At the RPBE level, rhombohedral Sb2Te3 (R-3m) (remark: it relaxed far from the starting structure; the highest polar mode's) shows a frequency of the q = 0 transverse optical mode of 154 cm-1.
At the r²SCAN+rVV10 level, brucite (magnesium hydroxide) (remark: the highest polar mode's) shows a frequency of the q = 0 transverse optical mode of 3823 cm-1.
At the r²SCAN+D3 level, 1T-platinum disulfide (remark: the highest polar mode's) shows a frequency of the q = 0 transverse optical mode of 329 cm-1.
According to r²SCAN0, matlockite-type bismuth oxide bromide (remark: the highest polar mode's) has a frequency of the q = 0 transverse optical mode of 502 cm-1.